Hf2Zr2CN3 [R3m]; WC; D(E) averaged from about 0.2 eV below to about 0.2 eV above EF 0.283 states/eV per atom
tantalum(IV) selenide, two-dimensional crystal, in-plane uniaxial ε = +2%, ⊥ shortest lattice translation; DFT (r2SCAN); D(E) averaged from about 0.2 eV below to about 0.2 eV above EF 0.762 states/eV per atom
ruthenium tribromide [P63/mcm], +2.4% isotropic strain within the (0001) plane; DFT (LDA); D(E) averaged from about 0.2 eV below to about 0.2 eV above EF 0.676 states/eV per atom; energy difference ΔE with respect to the unstrained lattice 4.774 meV atom⁻¹; mean biaxial stress (tension positive) 1.243 GPa
simple cubic elemental antimony, pressure: 0.5 GPa; DFT (LDA); D(E) averaged from about 0.2 eV below to about 0.2 eV above EF 0.504 states/eV per atom; ⟨vF⟩ 15.64 10⁵ m/s
TaNbCo6 [P4/mmm], -1.2% isotropic strain within the (100) plane; DFT-PBE; D(E) averaged from about 0.2 eV below to about 0.2 eV above EF 1.006 states/eV per atom; energy difference ΔE with respect to the unstrained lattice 4.583 meV atom⁻¹; mean biaxial stress (tension positive) -4.905 GPa
Cu3In [P-3m1]; r2SCAN+rVV10 (remark: doubtful); D(E) averaged from about 0.2 eV below to about 0.2 eV above EF 0.292 states/eV per atom
TaGe [F-43m]; DFT-PBEsol; D(E) averaged from about 0.2 eV below to about 0.2 eV above EF 0.818 states/eV per atom; ⟨vF⟩ 3.828 10⁵ m/s
tetragonal NbRu, pressure: 12 GPa; DFT-PBE; D(E) averaged from about 0.2 eV below to about 0.2 eV above EF 1.144 states/eV per atom; ⟨vF⟩ 4.724 10⁵ m/s
Mn2Fe3CoNi4 [P4mm]; DFT-PBE; D(E) averaged from about 0.2 eV below to about 0.2 eV above EF 1.129 states/eV per atom; spin polarization near EF 21.37 %; largest atomic spin magnetic moment 2.625 μB
NbW2Mo2 [Fmm2], +1.5% equibiaxial strain in (001), other strain components zero; DFT-PBEsol; D(E) averaged from about 0.2 eV below to about 0.2 eV above EF 0.488 states/eV per atom; energy difference ΔE with respect to the unstrained lattice 12.77 meV atom⁻¹; mean biaxial stress (tension positive) 8.766 GPa
PtPd [R-3m], keeping the FePd lattice; AM05; D(E) averaged from about 0.2 eV below to about 0.2 eV above EF 1.656 states/eV per atom; ⟨vF⟩ 3.831 10⁵ m/s
FeB-type manganese monoboride; DFT-PBE; D(E) averaged from about 0.2 eV below to about 0.2 eV above EF 0.513 states/eV per atom; spin polarization near EF 28.82 %; largest atomic spin magnetic moment 1.788 μB